{"formula": "CrVO2(OH)2", "sg": "C2/m", "xc": "r²SCAN+rVV10", "exfoliation energy [meV/Å²]": 89.5}
{"formula": "pyrite-type MgSe2", "xc": "DFT-HSE06", "calculated band gap [eV]": 2.64}
{"formula": "orthorhombic KAlO2", "xc": "r²SCAN+rVV10", "shear modulus [GPa]": 43, "Young's modulus [GPa]": 107}
{"formula": "NaVSi2O6", "sg": "C2/c, monoclinic", "case": "temperature: 300, grain: 50", "xc": "Boltzmann equation in PET-OMat, on a structure that the potential relaxed and DFT didn't", "mean lattice thermal conductivity at 300 K by the Boltzmann equation in a learned potential [W/(m K)]": 6.63, "lattice thermal conductivity in its best direction at 300 K by the Boltzmann equation in a learned potential [W/(m K)]": 8.80, "lattice thermal conductivity in its worst direction at 300 K by the Boltzmann equation in a learned potential [W/(m K)]": 5.13, "ratio of the best direction's lattice thermal conductivity to the worst's at 300 K by the Boltzmann equation in a learned potential": 1.71, "mean lattice thermal conductivity with one isotope of each element at 300 K by the Boltzmann equation in a learned potential [W/(m K)]": 6.64, "mean width of the phonons, as a share of their frequency, at 300 K by the Boltzmann equation in a learned potential [%]": 1.62}